Computed values

compound; space group; system; method; minimum center-to-center spacing of two waveguides at a wavelength of 2000 nm [nm]
scheelite-type BaWO4; I41/a; gap: own, wavelength: 2000, height: 400; MPB, on r2SCAN; 3272